Computed values

hybrid DFT (HSE06) run on TlVBr₂F (P4/mmm, #123) finished: computed minimum direct band gap = 2.06 eV, computed band gap including spin-orbit coupling = 1.75 eV
hybrid DFT (HSE06) run on Ag2RuBr4F2 (C2/m) finished: computed minimum direct band gap = 2.07 eV
hybrid DFT (HSE06) run on Li₄PbO₄ (Cmcm, #63) finished: computed minimum direct band gap = 3.00 eV, computed band gap including spin-orbit coupling = 3.02 eV, computed direct band gap with SOC = 3.02 eV
hybrid DFT (HSE06) run on DyPaMoO6 (P42nm) (remark: 4f levels left out) finished: computed minimum direct band gap = 1.83 eV
hybrid DFT (HSE06) run on Li₃Y₂PuTe₆ (C2/m, #12) finished: computed minimum direct band gap = 1.80 eV
hybrid DFT (HSE06) run on LaV(PO₄)₂ (C2, #5) finished: computed minimum direct band gap = 3.45 eV
hybrid DFT (HSE06) run on Cs2Cu2HfS4 (C2/m) finished: computed minimum direct band gap = 1.03 eV, computed band gap including spin-orbit coupling = 1.03 eV, computed direct band gap with SOC = 1.03 eV
r²SCAN+U run on RbCoVF₆ (C2/c, #15) finished: computed minimum direct band gap = 1.64 eV